Calculated properties

According to r²SCAN, Ba10Bi7Nb3O30 (P-1) has a r2SCAN high-frequency relative permittivity of 6.51.
According to r²SCAN+rVV10, an ilmenite cadmium titanium oxide(0001) slab (R-3, #148) has a valence band maximum below the vacuum level of 5.87 eV.
According to r²SCAN+rVV10, TiAsTe (Immm, #71) has a bulk modulus B_0 of 92 GPa.
At the rev-vdW-DF2 level, Ga2Mg2TeS4 (P-3m1, #164) shows a computed electronic band gap of 0.00 eV.
According to r²SCAN, an Ag2GeS3(10-1) slab (P2_1/c, #14) has a surface energy σ of 0.28 J/m2.
According to HSE06, PaCsO3 (Pm-3m, #221) has a computed smallest direct gap of 4.93 eV.
According to linear response in r²SCAN, Ag2NdSi2 (I4/mmm, #139) has an electron-phonon coupling strength from r²SCAN with any correction for spin-orbit interaction of 0.22.
According to r²SCAN+U with the gap of HSE06, with independent particles, MoLa3O6 (R-3, #148) has an optical constant k of the film at 248 nm of 0.22 and a 248 nm refractive index (RI) of the film of 2.60.
At the r²SCAN level, Ag2Pd6S (Fm-3m, #225) shows a bulk modulus B_0 of 145 GPa.
At the HSE06 level, CdMg2TeSe2 (Cmc2_1, #36) shows a computed smallest direct gap of 2.77 eV.
At the HSE06, on the structure from r²SCAN+U, of the electrons alone, at long wavelengths level, copper(II) chromite (I4_1/amd, #141) shows a refractive index from the HSE06 hybrid functional of 2.316 and a HSE06 birefringence of 0.065.
According to r²SCAN+rVV10, GaHg2AgSe4 (Cm, #8) has a rigidity modulus of 13 GPa and an elastic modulus (E) of 35 GPa.
At the r²SCAN level, Ga2Ti6O (Fm-3m, #225) shows a κ_L along a at 300 K (BTE, r2SCAN) of 12.89 W/m-K, a κ_lat,b (300 K, BTE, r2SCAN) of 12.89 W/m-K, a κ_ph ∥ c (300 K, BTE, r2SCAN) of 12.89 W/m-K, a phonon mean free path at which the normalized cumulative κ_L reaches 0.5 (BTE with r2SCAN, T = 300 K) of 24.4 nm, an isotopically pure average lattice thermal conductivity at 300 K (r2SCAN, BTE) of 13.35 W/m-K and a r2SCAN BTE 4ph share of heat-carrying phonon scattering at T = 300 K of 4.7 %.
According to r²SCAN with the gap of HSE06, with independent particles, double perovskite RuGdSr2O6 has an optical constant k of the film at 365 nm of 0.59 and a 365 nm refractive index (RI) of the film of 2.44.
At the r²SCAN level, SrCaCoN2 (C2/m) shows a rigidity modulus of 26 GPa and an elastic modulus (E) of 67 GPa.
At the Boltzmann equation in r²SCAN, with Sn's mass set to 300 level, SnTiCa2Si2O10 (P-1, #2) (temperature: 300, mass of: Sn, mass: 300.0) shows a coherence fraction κ_C/(κ_P + κ_C) at 300 K from r2SCAN BTE calculations with one element's mass modified of 19.00 %, a four-phonon scattering fraction for heat-carrying modes at 300 K from the Boltzmann transport equation with r2SCAN and an altered atomic mass for one element of 19.0 %, a mean free path above which phonons carry half of the heat at 300 K (Boltzmann transport equation, r²SCAN, altered mass for one element) of 22.2 nm, a κ_L along a at 300 K (BTE, r2SCAN, one element's mass modified) of 2.58 W/m-K, a κ_l,b (300 K, BTE, r2SCAN, mass substitution on one element) of 2.75 W/m-K and a κ_L along c at 300 K (r2SCAN BTE, mass of one atomic species changed) of 2.38 W/m-K.